## lone Ni ad-atom on Pt(100)
r2SCAN+rVV10 results
shortest distance to an Pt atom at the most stable adsorption site: 2.45 angstrom
elevation above the unadsorbed surface's outermost atom at the energetically lowest site: 1.48 angstrom
Bader charge at the most stable site: 0.50 e
size of the adatom's Hirshfeld spin moment at its lowest-energy binding site: 1.32 μB